Computed values

gaseous OsS3, name: osmium trisulfide; binary-encounter-Bethe (BEB) theory on Hartree-Fock orbitals with an ωB97M-V threshold (remark: not checked against measurements); total electron-impact ionization cross section at 10 eV 0.0424 Å²; total electron-impact ionization cross section at 12 eV 0.932 Å²
gaseous SnPhCl3, name: trichloro(phenyl)tin; binary-encounter-Bethe (BEB) theory on G0W0 levels//ωB97X-D3(BJ) (remark: not checked against measurements); total electron-impact ionization cross section at 10 eV 0.0194 Å²; total electron-impact ionization cross section at 12 eV 0.734 Å²; total electron-impact ionization cross section at 15 eV 4.04 Å²; total electron-impact ionization cross section at 20 eV 10.4 Å²; total electron-impact ionization cross section at 30 eV 19.1 Å²; total electron-impact ionization cross section at 50 eV 25.9 Å²
gaseous AlClI, name: chloroiodoaluminium; binary-encounter-Bethe (BEB) theory on G0W0 levels//ωB97X-D3(BJ) (remark: not checked against measurements); total electron-impact ionization cross section at 10 eV 0.206 Å²; total electron-impact ionization cross section at 12 eV 1.14 Å²; total electron-impact ionization cross section at 15 eV 3.38 Å²; total electron-impact ionization cross section at 20 eV 6.60 Å²; total electron-impact ionization cross section at 30 eV 10.2 Å²; total electron-impact ionization cross section at 50 eV 12.2 Å²
gaseous C2H3, name: vinyl radical; binary-encounter-Bethe (BEB) theory on G0W0 levels//ωB97X-D3(BJ) (remark: not checked against measurements); total electron-impact ionization cross section at 10 eV 0.0150 Å²; total electron-impact ionization cross section at 12 eV 0.275 Å²; total electron-impact ionization cross section at 15 eV 0.809 Å²; total electron-impact ionization cross section at 20 eV 1.90 Å²; total electron-impact ionization cross section at 30 eV 3.59 Å²; total electron-impact ionization cross section at 50 eV 4.94 Å²
gaseous InCl2(dmae), name: dichloro(2-dimethylaminoethoxo)indium; binary-encounter-Bethe (BEB) theory on G0W0 levels//ωB97X-D3(BJ) (remark: not checked against measurements); total electron-impact ionization cross section at 10 eV 0.00806 Å²; total electron-impact ionization cross section at 12 eV 0.737 Å²; total electron-impact ionization cross section at 15 eV 3.42 Å²; total electron-impact ionization cross section at 20 eV 8.85 Å²; total electron-impact ionization cross section at 30 eV 16.9 Å²; total electron-impact ionization cross section at 50 eV 23.9 Å²
gaseous Ru(OAc)3, name: tris(acetato)ruthenium; binary-encounter-Bethe (BEB) theory on G0W0 levels//ωB97X-D3(BJ) (remark: not checked against measurements); total electron-impact ionization cross section at 10 eV 0.193 Å²; total electron-impact ionization cross section at 12 eV 0.939 Å²; total electron-impact ionization cross section at 15 eV 3.31 Å²; total electron-impact ionization cross section at 20 eV 9.15 Å²; total electron-impact ionization cross section at 30 eV 18.3 Å²; total electron-impact ionization cross section at 50 eV 26.8 Å²
gaseous SiCl(NCO), name: chloro(isocyanato)silicon; binary-encounter-Bethe (BEB) theory on G0W0 levels//ωB97X-D3(BJ) (remark: not checked against measurements); total electron-impact ionization cross section at 10 eV 0.00278 Å²; total electron-impact ionization cross section at 12 eV 0.328 Å²; total electron-impact ionization cross section at 15 eV 1.53 Å²; total electron-impact ionization cross section at 20 eV 3.92 Å²; total electron-impact ionization cross section at 30 eV 7.42 Å²; total electron-impact ionization cross section at 50 eV 10.3 Å²
gaseous Mg(SiMe3)Cl, name: chloro(trimethylsilyl)magnesium; binary-encounter-Bethe (BEB) theory on G0W0 levels//ωB97X-D3(BJ) (remark: not checked against measurements); total electron-impact ionization cross section at 10 eV 0.339 Å²; total electron-impact ionization cross section at 12 eV 1.32 Å²; total electron-impact ionization cross section at 15 eV 4.00 Å²; total electron-impact ionization cross section at 20 eV 9.07 Å²; total electron-impact ionization cross section at 30 eV 15.4 Å²; total electron-impact ionization cross section at 50 eV 19.7 Å²
gaseous HfCl3(NC4H8), name: trichloro(pyrrolidino)hafnium; binary-encounter-Bethe (BEB) theory on G0W0 levels//ωB97X-D3(BJ) (remark: not checked against measurements); total electron-impact ionization cross section at 10 eV 0.0904 Å²; total electron-impact ionization cross section at 12 eV 0.445 Å²; total electron-impact ionization cross section at 15 eV 3.78 Å²; total electron-impact ionization cross section at 20 eV 10.2 Å²; total electron-impact ionization cross section at 30 eV 19.0 Å²; total electron-impact ionization cross section at 50 eV 25.9 Å²
gaseous InH(NH2)2, name: diamidohydridoindium; binary-encounter-Bethe (BEB) theory on G0W0 levels//ωB97X-D3(BJ) (remark: not checked against measurements); total electron-impact ionization cross section at 10 eV 0.182 Å²; total electron-impact ionization cross section at 12 eV 0.807 Å²; total electron-impact ionization cross section at 15 eV 2.08 Å²; total electron-impact ionization cross section at 20 eV 4.28 Å²; total electron-impact ionization cross section at 30 eV 7.33 Å²; total electron-impact ionization cross section at 50 eV 10.0 Å²
gaseous MoH2Cl3, name: trichlorodihydridomolybdenum; binary-encounter-Bethe (BEB) theory on Hartree-Fock orbitals with an ωB97M-V threshold (remark: not checked against measurements); total electron-impact ionization cross section at 10 eV 0.0573 Å²
gaseous PtBr, name: platinum monobromide; binary-encounter-Bethe (BEB) theory on G0W0 levels//ωB97X-D3(BJ) (remark: not checked against measurements); total electron-impact ionization cross section at 10 eV 0.246 Å²; total electron-impact ionization cross section at 12 eV 1.35 Å²; total electron-impact ionization cross section at 15 eV 3.49 Å²; total electron-impact ionization cross section at 20 eV 6.31 Å²; total electron-impact ionization cross section at 30 eV 9.60 Å²; total electron-impact ionization cross section at 50 eV 11.8 Å²
gaseous LaCp2Br, name: bromobis(cyclopentadienyl)lanthanum; binary-encounter-Bethe (BEB) theory on Hartree-Fock orbitals with an ωB97M-V threshold (remark: not checked against measurements); total electron-impact ionization cross section at 10 eV 0.754 Å²; total electron-impact ionization cross section at 12 eV 3.07 Å²; total electron-impact ionization cross section at 15 eV 6.56 Å²; total electron-impact ionization cross section at 20 eV 12.9 Å²; total electron-impact ionization cross section at 30 eV 21.7 Å²; total electron-impact ionization cross section at 50 eV 29.0 Å²
gaseous SbCl2(NEtMe), name: dichloro(ethylmethylamido)antimony; binary-encounter-Bethe (BEB) theory on G0W0 levels//ωB97X-D3(BJ) (remark: not checked against measurements); total electron-impact ionization cross section at 10 eV 0.140 Å²; total electron-impact ionization cross section at 12 eV 0.899 Å²; total electron-impact ionization cross section at 15 eV 3.60 Å²; total electron-impact ionization cross section at 20 eV 8.91 Å²; total electron-impact ionization cross section at 30 eV 16.2 Å²; total electron-impact ionization cross section at 50 eV 21.7 Å²
gaseous GeCl2(PH3), name: dichloro(phosphine)germanium; binary-encounter-Bethe (BEB) theory on G0W0 levels//ωB97X-D3(BJ) (remark: not checked against measurements); total electron-impact ionization cross section at 10 eV 0.137 Å²; total electron-impact ionization cross section at 12 eV 1.00 Å²; total electron-impact ionization cross section at 15 eV 3.47 Å²; total electron-impact ionization cross section at 20 eV 7.55 Å²; total electron-impact ionization cross section at 30 eV 12.7 Å²; total electron-impact ionization cross section at 50 eV 16.0 Å²
gaseous SnMe3(OMe), name: methoxotrimethyltin; binary-encounter-Bethe (BEB) theory on G0W0 levels//ωB97X-D3(BJ) (remark: not checked against measurements); total electron-impact ionization cross section at 10 eV 0.0481 Å²; total electron-impact ionization cross section at 12 eV 0.772 Å²; total electron-impact ionization cross section at 15 eV 2.47 Å²; total electron-impact ionization cross section at 20 eV 6.89 Å²; total electron-impact ionization cross section at 30 eV 13.0 Å²; total electron-impact ionization cross section at 50 eV 17.8 Å²
gaseous ZnEt(OMe), name: ethyl(methoxo)zinc; binary-encounter-Bethe (BEB) theory on G0W0 levels//ωB97X-D3(BJ) (remark: not checked against measurements); total electron-impact ionization cross section at 10 eV 0.0433 Å²; total electron-impact ionization cross section at 12 eV 0.573 Å²; total electron-impact ionization cross section at 15 eV 1.79 Å²; total electron-impact ionization cross section at 20 eV 4.65 Å²; total electron-impact ionization cross section at 30 eV 8.94 Å²; total electron-impact ionization cross section at 50 eV 12.7 Å²
gaseous PtHMe(cod), name: (1,5-cyclooctadiene)hydrido(methyl)platinum; binary-encounter-Bethe (BEB) theory on G0W0 levels//ωB97X-D3(BJ) (remark: not checked against measurements); total electron-impact ionization cross section at 10 eV 0.913 Å²; total electron-impact ionization cross section at 12 eV 2.64 Å²; total electron-impact ionization cross section at 15 eV 6.64 Å²; total electron-impact ionization cross section at 20 eV 13.9 Å²; total electron-impact ionization cross section at 30 eV 24.2 Å²; total electron-impact ionization cross section at 50 eV 32.0 Å²
gaseous RuH, name: ruthenium monohydride; binary-encounter-Bethe (BEB) theory on Hartree-Fock orbitals with an ωB97M-V threshold (remark: not checked against measurements; its ionization threshold is unsure); total electron-impact ionization cross section at 10 eV 0.485 Å²; total electron-impact ionization cross section at 12 eV 1.15 Å²; total electron-impact ionization cross section at 15 eV 2.40 Å²
gaseous AlCl2(Me-amd), name: dichloro(N,N'-dimethylacetamidinato)aluminium; binary-encounter-Bethe (BEB) theory on G0W0 levels//ωB97X-D3(BJ) (remark: not checked against measurements); total electron-impact ionization cross section at 10 eV 0.136 Å²; total electron-impact ionization cross section at 12 eV 0.788 Å²; total electron-impact ionization cross section at 15 eV 3.43 Å²; total electron-impact ionization cross section at 20 eV 8.97 Å²; total electron-impact ionization cross section at 30 eV 16.9 Å²; total electron-impact ionization cross section at 50 eV 23.2 Å²
gaseous Mo(CO)2(PF3), name: dicarbonyl(trifluorophosphine)molybdenum; binary-encounter-Bethe (BEB) theory on G0W0 levels//ωB97X-D3(BJ) (remark: not checked against measurements); total electron-impact ionization cross section at 10 eV 0.792 Å²; total electron-impact ionization cross section at 12 eV 1.72 Å²; total electron-impact ionization cross section at 15 eV 3.05 Å²; total electron-impact ionization cross section at 20 eV 6.40 Å²; total electron-impact ionization cross section at 30 eV 11.8 Å²; total electron-impact ionization cross section at 50 eV 16.7 Å²
gaseous Ni(CO)2(NH3), name: amminedicarbonylnickel; binary-encounter-Bethe (BEB) theory on Hartree-Fock orbitals with an ωB97M-V threshold (remark: not checked against measurements; its ionization threshold is unsure); total electron-impact ionization cross section at 10 eV 0.449 Å²; total electron-impact ionization cross section at 12 eV 0.828 Å²; total electron-impact ionization cross section at 15 eV 1.47 Å²
gaseous MgBr(NH2), name: amidobromomagnesium; binary-encounter-Bethe (BEB) theory on G0W0 levels//ωB97X-D3(BJ) (remark: not checked against measurements); total electron-impact ionization cross section at 10 eV 0.102 Å²; total electron-impact ionization cross section at 12 eV 0.867 Å²; total electron-impact ionization cross section at 15 eV 2.65 Å²; total electron-impact ionization cross section at 20 eV 5.19 Å²; total electron-impact ionization cross section at 30 eV 8.14 Å²; total electron-impact ionization cross section at 50 eV 10.0 Å²
gaseous Mg(vinyl)2, name: divinylmagnesium; binary-encounter-Bethe (BEB) theory on Hartree-Fock orbitals with an ωB97M-V threshold (remark: not checked against measurements); total electron-impact ionization cross section at 10 eV 0.297 Å²; total electron-impact ionization cross section at 12 eV 1.48 Å²